Computed values

| Crystal | System | Method | Remark | Result |
|---|---|---|---|---|
| the reaction COOH* → COH* + O* on Ru(0001) | - | RPBE//rev-vdW-DF2 | not checked against measurements | reaction energy (each species adsorbed separately) -0.57 eV |
| bare Mo(110) | reaction [O]* + Ru(tmm)(CO)3 → [O]Ru(tmm)(CO)2* + CO (Ru(tmm)(CO)3 = tricarbonyl(trimethylenemethane)ruthenium) at a full inhibitor layer of acetic acid (bound by AcOH → C2H3O* + O* + ½ H2; 3.9 per nm²), 1.54 nm² cell | r²SCAN+rVV10 | not checked against measurements; the separated products may be too high | reaction energy (from the separated reactants to the separated products) 0.91 eV |